With scalar-relativistic MP2, we obtain for the isolated neutral H–Ta diatomic system (lowest electronic state found, relative to the separated-atom limit) (remark: not checked against measurements) an interaction energy at a separation of 0.3 Å of 491.1 eV, an interaction energy at a separation of 0.35 Å of 336.1 eV and an interaction energy at a separation of 0.4 Å of 238.2 eV.

Calculations on the isolated neutral B–Cu diatomic system (lowest electronic state found, relative to the separated-atom limit) with scalar-relativistic LDA (remark: not checked against measurements) yield an interaction energy at a separation of 0.35 Å of 813.9 eV, an interaction energy at a separation of 0.4 Å of 583.8 eV, an interaction energy at a separation of 0.45 Å of 426.1 eV, an interaction energy at a separation of 0.5 Å of 312.1 eV, an interaction energy at a separation of 0.6 Å of 167.3 eV and an interaction energy at a separation of 0.7 Å of 91.12 eV.

Calculations on the isolated neutral Si–Sc diatomic system (lowest electronic state found, relative to the separated-atom limit) with scalar-relativistic CCSD(T) (remark: not checked against measurements) yield an interaction energy at a separation of 0.15 Å of 10322.8 eV, an interaction energy at a separation of 0.2 Å of 5912.2 eV, an interaction energy at a separation of 0.25 Å of 3738.2 eV, an interaction energy at a separation of 0.3 Å of 2567.1 eV, an interaction energy at a separation of 0.35 Å of 1794.1 eV and an interaction energy at a separation of 0.4 Å of 1260.4 eV.

With scalar-relativistic CCSD(T), we obtain for the isolated neutral H–Sn diatomic system (lowest electronic state found, relative to the separated-atom limit) (remark: not checked against measurements) an interaction energy at a separation of 0.05 Å of 9350.0 eV, an interaction energy at a separation of 0.07 Å of 5837.4 eV, an interaction energy at a separation of 0.1 Å of 3391.1 eV, an interaction energy at a separation of 0.125 Å of 2343.2 eV, an interaction energy at a separation of 0.15 Å of 1706.4 eV and an interaction energy at a separation of 0.2 Å of 1014.7 eV.

Calculations on the isolated neutral Zr–Os diatomic system (lowest electronic state found, relative to the separated-atom limit) with scalar-relativistic PBE0 (remark: not checked against measurements; lacks spin-orbit coupling, which matters here) yield an interaction energy at a separation of 1.8 Å of -3.842 eV and an interaction energy at a separation of 2 Å of -5.289 eV.

Calculations on the isolated neutral He–Ge diatomic system (lowest electronic state found, relative to the separated-atom limit) with scalar-relativistic PBE0 (remark: not checked against measurements) yield an interaction energy at a separation of 1.3 Å of 3.385 eV, an interaction energy at a separation of 1.4 Å of 2.254 eV, an interaction energy at a separation of 1.5 Å of 1.517 eV, an interaction energy at a separation of 1.6 Å of 1.028 eV, an interaction energy at a separation of 1.8 Å of 0.470 eV and an interaction energy at a separation of 2 Å of 0.206 eV.

Calculations on the isolated neutral Ar–Fe diatomic system (lowest electronic state found, relative to the separated-atom limit) with scalar-relativistic r2SCAN (remark: not checked against measurements) yield an interaction energy at a separation of 3 Å of 0.048 eV.

Calculations on the isolated neutral Br–Hg diatomic system (lowest electronic state found, relative to the separated-atom limit) with scalar-relativistic r2SCAN (remark: not checked against measurements) yield an interaction energy at a separation of 0.8 Å of 621.7 eV, an interaction energy at a separation of 0.9 Å of 382.4 eV, an interaction energy at a separation of 1 Å of 237.6 eV, an interaction energy at a separation of 1.1 Å of 149.9 eV, an interaction energy at a separation of 1.2 Å of 96.01 eV and an interaction energy at a separation of 1.3 Å of 62.13 eV.

Calculations on the isolated neutral Mn–Ru diatomic system (lowest electronic state found, relative to the separated-atom limit) with scalar-relativistic ωB97M-V (remark: not checked against measurements) yield an interaction energy at a separation of 1.2 Å of 34.46 eV, an interaction energy at a separation of 1.3 Å of 19.53 eV, an interaction energy at a separation of 1.4 Å of 10.71 eV, an interaction energy at a separation of 1.5 Å of 5.844 eV, an interaction energy at a separation of 1.6 Å of 3.337 eV and an interaction energy at a separation of 1.8 Å of 0.946 eV.

With scalar-relativistic LDA, we obtain for the isolated neutral C–Mn diatomic system (lowest electronic state found, relative to the separated-atom limit) (remark: not checked against measurements) an interaction energy at a separation of 0.35 Å of 877.3 eV, an interaction energy at a separation of 0.4 Å of 628.0 eV, an interaction energy at a separation of 0.45 Å of 459.0 eV, an interaction energy at a separation of 0.5 Å of 336.1 eV, an interaction energy at a separation of 0.6 Å of 178.0 eV and an interaction energy at a separation of 0.7 Å of 94.73 eV.

With scalar-relativistic ωB97M-V, we obtain for the isolated neutral Be–Ca diatomic system (lowest electronic state found, relative to the separated-atom limit) (remark: not checked against measurements) an interaction energy at a separation of 0.3 Å of 854.9 eV, an interaction energy at a separation of 0.35 Å of 594.9 eV, an interaction energy at a separation of 0.4 Å of 427.9 eV, an interaction energy at a separation of 0.45 Å of 318.2 eV, an interaction energy at a separation of 0.5 Å of 244.2 eV and an interaction energy at a separation of 0.6 Å of 154.7 eV.

With scalar-relativistic PBE0, we obtain for the isolated neutral K–Bi diatomic system (lowest electronic state found, relative to the separated-atom limit) (remark: not checked against measurements; lacks spin-orbit coupling, which matters here) an interaction energy at a separation of 1.1 Å of 136.2 eV, an interaction energy at a separation of 1.2 Å of 94.01 eV, an interaction energy at a separation of 1.3 Å of 65.18 eV, an interaction energy at a separation of 1.4 Å of 45.27 eV, an interaction energy at a separation of 1.5 Å of 31.49 eV and an interaction energy at a separation of 1.6 Å of 21.96 eV.

With scalar-relativistic LDA, we obtain for the isolated neutral Br–Tc diatomic system (lowest electronic state found, relative to the separated-atom limit) (remark: not checked against measurements) an interaction energy at a separation of 0.7 Å of 709.8 eV, an interaction energy at a separation of 0.8 Å of 440.1 eV, an interaction energy at a separation of 0.9 Å of 278.7 eV, an interaction energy at a separation of 1 Å of 176.5 eV, an interaction energy at a separation of 1.1 Å of 111.4 eV and an interaction energy at a separation of 1.2 Å of 69.60 eV.

Calculations on the isolated neutral Nb–Ta diatomic system (lowest electronic state found, relative to the separated-atom limit) with scalar-relativistic CCSD(T) (remark: not checked against measurements; lacks spin-orbit coupling, which matters here) yield an interaction energy at a separation of 1.8 Å of -1.972 eV.

With scalar-relativistic r2SCAN, we obtain for an isolated pair of neutral Ge and Pd atoms (lowest electronic state found, relative to the separate atoms) (remark: not checked against measurements) an interaction energy at a separation of 1.3 Å of 36.60 eV, an interaction energy at a separation of 1.4 Å of 21.31 eV, an interaction energy at a separation of 1.5 Å of 11.61 eV, an interaction energy at a separation of 1.6 Å of 5.501 eV, an interaction energy at a separation of 1.8 Å of -0.648 eV and an interaction energy at a separation of 2 Å of -2.752 eV.

With scalar-relativistic ωB97M-V, we obtain for the isolated neutral Mn–Ba diatomic system (lowest electronic state found, relative to the separated-atom limit) (remark: not checked against measurements) an interaction energy at a separation of 2.2 Å of 1.815 eV, an interaction energy at a separation of 2.4 Å of 1.346 eV and an interaction energy at a separation of 2.6 Å of 1.111 eV.

Calculations on the isolated neutral K–Ba diatomic system (lowest electronic state found, relative to the separated-atom limit) with scalar-relativistic ωB97M-V (remark: not checked against measurements) yield an interaction energy at a separation of 3.25 Å of 0.649 eV, an interaction energy at a separation of 3.5 Å of 0.274 eV and an interaction energy at a separation of 3.75 Å of 0.043 eV.

Calculations on the isolated neutral Ni–I diatomic system (lowest electronic state found, relative to the separated-atom limit) with scalar-relativistic PBE0 (remark: not checked against measurements) yield an interaction energy at a separation of 0.7 Å of 687.2 eV, an interaction energy at a separation of 0.8 Å of 420.5 eV, an interaction energy at a separation of 0.9 Å of 257.0 eV, an interaction energy at a separation of 1 Å of 155.9 eV, an interaction energy at a separation of 1.1 Å of 95.96 eV and an interaction energy at a separation of 1.2 Å of 60.23 eV.

Calculations on the isolated neutral I–Ta diatomic system (lowest electronic state found, relative to the separated-atom limit) with scalar-relativistic LDA (remark: not checked against measurements) yield an interaction energy at a separation of 0.4 Å of 8349.2 eV, an interaction energy at a separation of 0.45 Å of 5759.3 eV, an interaction energy at a separation of 0.5 Å of 4105.9 eV, an interaction energy at a separation of 0.6 Å of 2239.8 eV, an interaction energy at a separation of 0.7 Å of 1277.3 eV and an interaction energy at a separation of 0.8 Å of 753.7 eV.

Calculations on an isolated pair of neutral Rb and Mo atoms (lowest electronic state found, relative to the separate atoms) with scalar-relativistic ωB97M-V (remark: not checked against measurements) yield an interaction energy at a separation of 1.4 Å of 38.78 eV, an interaction energy at a separation of 1.5 Å of 26.16 eV, an interaction energy at a separation of 1.6 Å of 17.61 eV, an interaction energy at a separation of 1.8 Å of 8.093 eV, an interaction energy at a separation of 2 Å of 4.017 eV and an interaction energy at a separation of 2.2 Å of 1.895 eV.

With scalar-relativistic CCSD(T), we obtain for the isolated neutral La–Ta diatomic system (lowest electronic state found, relative to the separated-atom limit) (remark: not checked against measurements; lacks spin-orbit coupling, which matters here) an interaction energy at a separation of 1.1 Å of 196.0 eV, an interaction energy at a separation of 1.2 Å of 127.0 eV, an interaction energy at a separation of 1.3 Å of 82.10 eV, an interaction energy at a separation of 1.4 Å of 52.88 eV, an interaction energy at a separation of 1.5 Å of 33.13 eV and an interaction energy at a separation of 1.6 Å of 20.01 eV.

Calculations on an isolated pair of neutral O and Ti atoms (lowest electronic state found, relative to the separate atoms) with scalar-relativistic Hartree-Fock (remark: not checked against measurements) yield an interaction energy at a separation of 0.125 Å of 8884.1 eV, an interaction energy at a separation of 0.15 Å of 6510.7 eV, an interaction energy at a separation of 0.2 Å of 3775.5 eV, an interaction energy at a separation of 0.25 Å of 2350.8 eV, an interaction energy at a separation of 0.3 Å of 1557.7 eV and an interaction energy at a separation of 0.35 Å of 1089.8 eV.

Calculations on an isolated pair of neutral Y and Tc atoms (lowest electronic state found, relative to the separate atoms) with scalar-relativistic LDA (remark: not checked against measurements) yield an interaction energy at a separation of 0.3 Å of 10120.7 eV, an interaction energy at a separation of 0.35 Å of 6831.6 eV, an interaction energy at a separation of 0.4 Å of 4861.3 eV, an interaction energy at a separation of 0.45 Å of 3426.8 eV, an interaction energy at a separation of 0.5 Å of 2451.0 eV and an interaction energy at a separation of 0.6 Å of 1361.1 eV.

With scalar-relativistic CCSD(T), we obtain for the isolated neutral Ne–Zr diatomic system (lowest electronic state found, relative to the separated-atom limit) (remark: not checked against measurements) an interaction energy at a separation of 1.5 Å of 8.713 eV, an interaction energy at a separation of 1.6 Å of 5.805 eV, an interaction energy at a separation of 1.8 Å of 2.598 eV, an interaction energy at a separation of 2 Å of 1.233 eV, an interaction energy at a separation of 2.2 Å of 0.724 eV and an interaction energy at a separation of 2.4 Å of 0.463 eV.

Calculations on an isolated pair of neutral V and Sr atoms (lowest electronic state found, relative to the separate atoms) with scalar-relativistic r2SCAN (remark: not checked against measurements) yield an interaction energy at a separation of 0.25 Å of 9174.2 eV, an interaction energy at a separation of 0.3 Å of 6054.1 eV, an interaction energy at a separation of 0.35 Å of 4143.0 eV, an interaction energy at a separation of 0.4 Å of 2838.1 eV, an interaction energy at a separation of 0.45 Å of 2016.2 eV and an interaction energy at a separation of 0.5 Å of 1482.5 eV.

Calculations on the isolated neutral Al–W diatomic system (lowest electronic state found, relative to the separated-atom limit) with scalar-relativistic LDA (remark: not checked against measurements) yield an interaction energy at a separation of 0.25 Å of 9055.3 eV, an interaction energy at a separation of 0.3 Å of 5746.2 eV, an interaction energy at a separation of 0.35 Å of 3835.8 eV, an interaction energy at a separation of 0.4 Å of 2666.6 eV, an interaction energy at a separation of 0.45 Å of 1902.5 eV and an interaction energy at a separation of 0.5 Å of 1376.6 eV.

With scalar-relativistic r2SCAN, we obtain for the isolated neutral Se–Sr diatomic system (lowest electronic state found, relative to the separated-atom limit) (remark: not checked against measurements) an interaction energy at a separation of 2.2 Å of -2.427 eV and an interaction energy at a separation of 2.4 Å of -3.452 eV.

With scalar-relativistic MP2, we obtain for the isolated neutral Ne–Kr diatomic system (lowest electronic state found, relative to the separated-atom limit) (remark: the same calculation in r2SCAN missed its lab check on noble gases' repulsion below 80 eV) an interaction energy at a separation of 1.6 Å of 9.010 eV, an interaction energy at a separation of 1.8 Å of 4.502 eV, an interaction energy at a separation of 2 Å of 2.177 eV, an interaction energy at a separation of 2.2 Å of 1.024 eV, an interaction energy at a separation of 2.4 Å of 0.466 eV and an interaction energy at a separation of 2.6 Å of 0.203 eV.

Calculations on an isolated pair of neutral Zn and I atoms (lowest electronic state found, relative to the separate atoms) with scalar-relativistic ωB97M-V (remark: not checked against measurements) yield an interaction energy at a separation of 0.7 Å of 753.9 eV, an interaction energy at a separation of 0.8 Å of 458.4 eV, an interaction energy at a separation of 0.9 Å of 278.8 eV, an interaction energy at a separation of 1 Å of 171.6 eV, an interaction energy at a separation of 1.1 Å of 107.9 eV and an interaction energy at a separation of 1.2 Å of 69.25 eV.

With scalar-relativistic ωB97M-V, we obtain for the isolated neutral Br–Lu diatomic system (lowest electronic state found, relative to the separated-atom limit) (remark: not checked against measurements) an interaction energy at a separation of 1.4 Å of 37.08 eV, an interaction energy at a separation of 1.5 Å of 23.58 eV, an interaction energy at a separation of 1.6 Å of 14.32 eV, an interaction energy at a separation of 1.8 Å of 3.410 eV, an interaction energy at a separation of 2 Å of -1.805 eV and an interaction energy at a separation of 2.2 Å of -4.122 eV.

With scalar-relativistic CCSD(T), we obtain for an isolated pair of neutral Ne and Te atoms (lowest electronic state found, relative to the separate atoms) (remark: not checked against measurements) an interaction energy at a separation of 1.8 Å of 3.547 eV, an interaction energy at a separation of 2 Å of 2.169 eV, an interaction energy at a separation of 2.2 Å of 1.306 eV, an interaction energy at a separation of 2.4 Å of 0.683 eV, an interaction energy at a separation of 2.6 Å of 0.348 eV and an interaction energy at a separation of 2.8 Å of 0.172 eV.

Calculations on an isolated pair of neutral Sr and Xe atoms (lowest electronic state found, relative to the separate atoms) with scalar-relativistic CCSD(T) (remark: not checked against measurements) yield an interaction energy at a separation of 1.5 Å of 53.86 eV, an interaction energy at a separation of 1.6 Å of 39.30 eV, an interaction energy at a separation of 1.8 Å of 21.29 eV, an interaction energy at a separation of 2 Å of 11.64 eV, an interaction energy at a separation of 2.2 Å of 6.380 eV and an interaction energy at a separation of 2.4 Å of 3.514 eV.